DFT results

| compound | case | theory | calculated band gap E$_{g}$ [eV] |
|---|---|---|---|
| antifluorite Ir$_{2}$P | (111) face, 12.9 Å thick film | r²SCAN+rVV10 | 0.00 |